Computed values

Q: What does LAK on r²SCAN geometries give for an H atom (neighbours Zn at 1.66 Å (which has 4 O), Zn at 1.67 Å (3 O); nearest O at 2.50 and 2.58 Å) at an O vacancy holding one H (charge +1; as H on metal; the missing O was bonded to 5 Zn; nearest metals Zn at 1.9 Å, Zn at 2.0 Å, Zn at 2.1 Å, Zn at 2.4 Å and Zn at 2.5 Å) in amorphous In-Zn oxide (In:Zn = 1:2) (remark: such values missed their lab check, which had only other elements; a learned potential made the glass)?
A: The quadrupole coupling C_Q of ²H is 0.064 MHz and the field-gradient asymmetry η is 0.41.

Q: What does RPBE give for C diffusion along the (11-22)[1-100] symmetric tilt grain boundary in hcp Ru (remark: the same calculation in r2SCAN missed its lab check)?
A: The segregation energy from its most stable site in bulk Ru (negative if bound) is -0.79 eV.

Task: estimate the DFT-r2SCAN result for S-doped SiGe (F-43m, 6.25% of Si sites substituted, 1.5×10²¹ cm⁻³) (ordered alloy, periodic array of neutral dopants, at the undoped r2SCAN lattice, a competing form, site symmetry 3m) (remark: not checked against measurements).
Answer: energy relative to the preferred form with site symmetry -43m 0.20 eV, mean nearest-neighbor distance of S 2.579 Å, shortest nearest-neighbor distance of S 2.388 Å, longest nearest-neighbor distance of S 3.153 Å and displacement of S from the lattice site 0.96 Å

Q: What does DFT-r2SCAN give for the W-H pair (W on Mo's site and interstitial H) in cubic molybdenum in Im$\bar{3}$m (108-site supercell, 2.88 Å apart, sharing 2 host neighbours, H beside 4 Mo) (remark: not checked against measurements)?
A: The binding energy (positive if they attract) is -0.015 eV.

Q: What does r²SCAN on HSE06 geometries give for $\mathrm{In_{Si}}$–$\mathrm{Cr_{i}}$ in diamond cubic silicon (charge +1, spin 2, about Cs symmetry, nucleus: In with 4 Si at 2.45 to 2.68 Å and 1 Cr at 2.61 Å, part of the defect, 2.61 Å from the atom with the most spin)?
A: The net spin on the atom (in its Voronoi cell) is -0.021 electrons.

Task: estimate the HISS result for F interstitial in an amorphous Ga-Zn mixed oxide (Ga:Zn = 1:2 by moles of metal) (at a site where it rests at charge -1 as a fluoride ion, with F bonded to Ga at 1.96 Å, Zn at 2.05 Å, Zn at 2.42 Å, Fermi level at the conduction band minimum, against ½F2) (remark: a learned potential made the glass; not checked against measurements; one site in one model).
Answer: formation energy (charge -1) -3.85 eV

Q: What does HSE06 (relaxed in HSE06) give for H interstitial in an amorphous In-Si mixed oxide (In:Si = 5:1 by moles of metal) (155-atom sample no. 6, Fermi level at the conduction band minimum, against ½H2) (remark: a learned potential made the glass; not checked against measurements)?
A: The formation energy at the most stable site (charge +1) is -1.53 eV and the formation energy at the most stable site (charge -1, counting only the hydride at -1) is 0.65 eV.

Task: estimate the RPBE//rev-vdW-DF2 result for CNH$_2$* → CNH* + H* on the Al-terminated D0₂₃ ZrAl$_3$(110) surface (remark: not checked against measurements).
Answer: reaction energy (each species adsorbed separately) 0.42 eV

Q: What does PBEsol on HSE06 geometries give for $\mathrm{Ir_{Ti}}$ in antiferrodistortive strontium titanium oxide (charge +2, spin 3/2, about C1 symmetry, nucleus: O with 1 Ir at 1.92 Å, 1 Ti at 2.06 Å and 2 Sr at 2.69 to 2.72 Å, 1.92 Å from the atom with the most spin) (remark: some of the distortion may be the host's own)?
A: The isotropic ¹⁷O hyperfine coupling a is -1.31 MHz, the axial ¹⁷O hyperfine coupling b (A∥ = a + 2b) is 4.67 MHz, the quadrupole coupling eQVzz/h of ¹⁷O is -4.61 MHz and the net spin on the atom (in its Voronoi cell) is 0.189 electrons.

Task: estimate the r²SCAN on r²SCAN+rVV10 geometries result for a surface Zr atom (bonded to 6 O, and to O of the adsorbate; 1.3 Å below the adsorbate-free surface's top heavy atom) beside intact adsorbed H2O on bare monoclinic ZrO2(-111) (coverage 0.75 per nm²) (remark: at best metastable, as a reacted form is lower).
Answer: Bader charge of Zr (ground state) 2.66 e and Bader charge of Zr (with the core hole, counting its charge) 2.71 e

Task: estimate the transition-state theory on HSE06-D3(BJ)//r²SCAN+rVV10 with a ωB97M-V cluster correction result for the etch step (*N)2(*NH)Si(OH) + HF(g) + NH3(g) → (*N)(*NH)SiF(OH) + *NH + NH3(g) (HF breaking the Si-N back bond (to *N), with NH3 as the proton's relay) on (0001)-oriented β-Si$_3$N$_4$ covered by OH and NH species at respective areal densities of 6.0 and 6.0 per nm² (1.50 nm² cell) (remark: r2SCAN+rVV10 missed its lab check on barriers; a higher saddle may lie on the way; a proton is already shared or passed in the adsorbed state; the saddle covers only a later part of the step; the surface is metastable, as it has a lower form).
Answer: log10 of the rate constant of crossing the barrier in s⁻¹ (from the adsorbed state, 25 °C) -11.2, log10 of the rate constant of crossing the barrier in s⁻¹ (from the adsorbed state, 250 °C) -0.5 and log10 of the rate constant of crossing the barrier in s⁻¹ (from the adsorbed state, 600 °C) 5.3

Task: estimate the r²SCAN+rVV10 result for the reaction H(surface) + 1/2 Cl2(g) → Cl(surface) + 1/2 H2(g) on 4H-SiC(000$\bar{1}$) (top C atoms each bonded to one H) after replacing 9.2 H/nm² with Cl (0.98 nm² cell) (remark: this method missed its lab check on metals; a rebuilt layer, which a real surface needn't reach; on the hexagonally stacked one of this polytype's two terraces).
Answer: mean reaction energy (from zero up to this coverage) 0.00 eV

Task: estimate the RPBE//rev-vdW-DF2 result for AlI$_3$* → AlI$_2$* + I* on Br-precovered, Al-terminated Al$_3$Ti(110) (8.6 Br/nm²) (1.4 nm² cell) (remark: the layer has a lower arrangement that the search missed; the surface itself rearranges; counts from the reactant's rearranged layer; the top may be too high, as its layer is in a higher form than the reactant's; may include a further rebuilding of the surface).
Answer: energy of the transition state relative to the gas-phase reactant 1.98 eV

Q: What does DFT-r2SCAN give for Hf$_{0.5}$Zr$_{0.5}$O$_2$ (polar orthorhombic Pca2₁) doped with Sr on 3.12% of the cation sublattice and charge-balanced by vacancies on 1.56% of O sites ((111) film at 0% biaxial strain, one quasi-random Zr16Hf15SrO63 cell, uniform polarization reversal through the tetragonal structure) (remark: the same calculation in r2SCAN+rVV10 missed its lab check; real films switch at far lower fields)?
A: The intrinsic coercive field from the path's steepest slope (forward) is 11.3 MV/cm and the intrinsic coercive field from the path's steepest slope (backward) is 9.4 MV/cm.

Task: estimate the DFT-HSE06 result for $\mathrm{S_{O}}$ in tetragonal rutile stannic oxide (net spin 0 μB at charge +2 and 1 μB at charge +1, in a metastable form at charge +2) (remark: one charge is never the lowest (negative U)).
Answer: transition level above valence band (+2/+1) 1.19 eV and transition level below conduction band (+2/+1) 1.67 eV

Q: What does DD-r²SCAN give for Be on Ga's site next to Ca on Ga's site in wurtzite GaN in P63mc (net spin 1 μB at charge +1 and 0 μB at charge 0) (remark: from an extrapolated curve; such values missed their lab check)?
A: The relaxation energy (charge +1, from the geometry of charge 0) is 0.97 eV and the Huang Rhys factor (charge +1, from the geometry of charge 0) is 19.

Q: What does r²SCAN-D4/SMD//B3LYP-D4 give for the combined attack of H$_3$PO$_4$(aq) and H$_3$O⁺(aq) that cleaves the Si–N bond in silicon nitride modeled as the cluster Si(NH$_2$)F$_2$-NHSiH$_3$ (3 further explicit waters, etchant at 1 mol/L, its parts already together, an alternative to the lowest path found, associative path) (remark: this method missed its lab check; ωB97M-V's Si-N barriers are far below those from measured etch rates)?
A: The Gibbs energy barrier at 25 °C (largest rise from the reactants or any minimum reached first) is 53.0 kJ/mol.

Q: What does DLPNO-CCSD(T)/CBS//B3LYP-D4 plus ωB97M-V/SMD solvation give for Si–C bond breaking by HF molecules in aqueous solution for SiF$_3$–CH$_2$NH$_2$, a cluster model of an unexposed or plasma-treated low-k dielectric film (3 further explicit waters, etchant at 1 mol/L, associative path) (remark: this method missed its lab check; the change with temperature is unreliable)?
A: The log10 of the Eyring rate per bond in s⁻¹ (80 °C, 1 mol/L of etchant) is -5.9.

Q: What does rev-vdW-DF2 give for the band of the antisymmetric Hf-O stretch of OH bonded to two Hf (3 modes per cell) at the reacting site after the step O-H* + HfCl4 → O-HfCl3* + HCl on hydroxylated (001) surface of monoclinic HfO$_2$ with 7.6 bridging OH groups per nm² (1.1 nm² cell) (remark: not checked against measurements; the product may have lower forms; less sure, as it couples to atoms that were held)?
A: The infrared intensity (per cell, field normal to the surface) is 13 km/mol.

Q: What does DFT-r2SCAN give for an In dangling bond with two As and one O back bonds near the interface between HfO$_2$ and In-terminated InAs(001) (0.3 Å into the InAs from interface 1, the upper cation-terminated (001) face of InAs against HfO2, total charge 0, reaction: In• + NH3 → In-NH2 + H) (remark: one path at one site in one model; the released atom ends up bonded, not free; not checked against measurements)?
A: The reverse barrier is 0.86 eV.

Task: estimate the rev-vdW-DF2 result for the band of the O-H stretch of OH bonded to B (one mode per cell) at the reacting site before the step B-O-H* + HfCl4 → B-O-HfCl3* + HCl (earlier: BCl3 binds at O-H and loses Cl as HCl, then H2O replaces the grafted group's Cl with OH, releasing HCl (twice)) on α-cristobalite SiO$_2$(101) slab bearing 4.9 single silanols (≡Si-OH) per square nanometer of surface (1.6 nm² cell) (remark: such values missed their lab check in r2SCAN+rVV10).
Answer: harmonic wavenumber 3684 cm-1

Q: What does PBEsol ΔSCF on r²SCAN+rVV10 geometries give for an N atom (in N2, which has no bond to the surface; bonded to N; accepting an H bond from O; one of 2 alike) of reacted N2O (split into N2 (with no bond to the surface) and O (on Si)) on Si$_{0.5}$Ge$_{0.5}$(100) with every Si–Ge dimer saturated by OH (on Si) and H (on Ge), adjacent dimers in a row oppositely oriented (coverage 0.82 per nm²) (remark: one random arrangement of the alloy; other products may be lower; less sure, as electrons probably drifted into a level that the hole pulls down; a charge-transfer final state, so the main line may lie higher)?
A: The core-level N 1s binding energy (from the vacuum level of the adsorbate-free surface, calibrated to one measured line) is 405.67 eV.

Q: What does LAK with a full core hole on r²SCAN geometries give for an O atom (neighbours Zn at 2.04 Å (which has 5 O), In at 2.10 Å (5 O), In at 2.18 Å (5 O), In at 2.28 Å (5 O); 2.36 Å from the defect) at an O vacancy (charge +2; the missing O was bonded to 4 In; nearest metals In at 2.3 Å, In at 2.4 Å, In at 2.5 Å, In at 2.6 Å and Ga at 3.5 Å) in amorphous In-Ga-Zn oxide (In:Ga:Zn = 3:1:2) (1 eV broadening, energy scale calibrated to ZnO's measured peak) (remark: such values missed their lab check; a learned potential made the glass)?
A: The peak energy of the O K-edge absorption (5th of 5 peaks) is 545.7 eV.

Task: estimate the r²SCAN on HSE06 geometries result for Ca on Al's site next to interstitial H in wurtzite AlN in P63mc (charge +1, spin 1/2, about C1 symmetry, nucleus: Ca with 5 N at 2.17 to 2.86 Å, part of the defect, 2.24 Å from the atom with the most spin).
Answer: quadrupole coupling eQVzz/h of ⁴³Ca -3.38 MHz and net spin on the atom (in its Voronoi cell) 0.048 electrons

Task: estimate the r²SCAN+rVV10 result for Ni on As's site in α-As2Te3 in C2/m (on the 4i site with 6 Te neighbours at a mean 2.88 Å).
Answer: Bader charge of the Ni atom (defect charge +1) 0.19 e and Bader charge of the Ni atom (defect charge 0) 0.25 e

Q: What does ωB97M-V/SMD//B3LYP-D4 with 12 explicit outer waters plus a DLPNO-CCSD(T) correction found without them give for the aqueous equilibrium [Rh(H2O)6]³⁺ + C2H7NO ⇌ [Rh(C2H7NO)(H2O)4]³⁺ + 2 H2O (ligand, in any protonation state: ethanolamine) (remark: the same calculation in ωB97M-V/SMD missed its lab check; the method's mean absolute error on like measurements is 2.3 log units)?
A: The log10 of the binding constant at 25 °C is 16.3.

Q: What does RPBE//rev-vdW-DF2 give for the reaction Al(CH3)2F* → Al(CH3)F* + CH3* on Al/Ru-terminated RuAl(110)?
A: The activation barrier from the adsorbed reactant is 0.02 eV and the energy of the transition state relative to the gas-phase reactant is -0.78 eV.

Task: estimate the LAK on r²SCAN geometries result for an O atom (bonded to 1 Ga and 3 Zn; 3.44 Å from the defect) at an O vacancy (charge 0; the missing O was bonded to 2 Ga and 1 Zn; nearest metals Ga at 1.4 Å, Zn at 1.9 Å, Ga at 2.0 Å, Ga at 3.3 Å and Ga at 3.4 Å) in amorphous Ga-Zn-O with Ga:Zn = 1:1 (remark: such values missed their lab check; a learned potential made the glass).
Answer: quadrupole coupling C_Q of ¹⁷O 2.01 MHz

Task: estimate the DFT-r2SCAN result for $\mathrm{Ba_{Pb}}$ in tetragonal lead titanium oxide.
Answer: Bader charge of the Ba atom (defect charge 0) 1.59 e

Q: What does PBEsol on HSE06 geometries give for Ga on Al's site next to Zr on Al's site in α-Al2O3 in R-3c (charge 0, spin 1/2, about C1 symmetry, nucleus: Zr with 6 O at 2.00 to 2.19 Å, part of the defect and with the most spin) (remark: hardly checked against measurements for such a metal; this charge is never the stable one; much of the isotropic part may be the PAW potential's error; the isotropic part is numerically unsure by about 3 MHz; the orbital term is left out, and may be large; the isotropic part lacks core polarization)?
A: The isotropic ⁹¹Zr hyperfine coupling a is 94.6 MHz.

Q: What does r²SCAN+rVV10 give for the reaction AsH2C(CH3)3(g) + Cl* → AsHC(CH3)3* + HCl(g) (exchange with a surface group; the molecule's H atom bonds to the surface group's Cl atom, and the rest of the molecule stays on the surface) at a surface Ga atom on otherwise unpassivated GaSb(110) surface (a neighbouring Sb bears H, 1.58 nm² cell) (remark: not checked against measurements)?
A: The activation barrier (from the adsorbed state) is 1.24 eV, the transition-state energy (relative to the separated reactants) is 0.03 eV, the reverse barrier (from the adsorbed products) is 0.10 eV and the overall barrier (largest rise from any state to a later one, desorption included) is 1.67 eV.

Q: What does r²SCAN+rVV10 give for the reaction W-O + H2O → W-OH + H-O of one molecule with one W-O bond in amorphous WO3 (at one 1.94 Å bond picked as typical, with the attacked W bonded to 6 O, and the leaving O to 2 W at an angle of 121° to the bond) (remark: not checked against measurements; a learned potential made the glass; other bonds change too; its cells are open ones, with large voids; the search is unsure in glasses with a metal)?
A: The energy of the molecule beside the bond before it reacts (relative to the free gas and the empty glass) is -0.98 eV.